Simulation summary

formula & symmetry & case & theory & remark & result \\
\hline
Cs3Ga7Si6Sb4 & F-43m & (111) surface plane & r2SCAN+rVV10 & - & specific surface energy 0.59 J/m2 \\
cerium lutetium antimonide (CeLuSb2) & R-3m & - & r2SCAN meta-GGA & - & calculated band-gap energy 0.00 eV \\
ZnAl2P2S & Pmn21 & - & HSE06 hybrid DFT & - & calculated direct band gap 2.60 eV \\
Sr8Sn7AsO24 & P1 & (001) surface plane & r2SCAN meta-GGA & may be polar & specific surface energy 1.20 J/m2 \\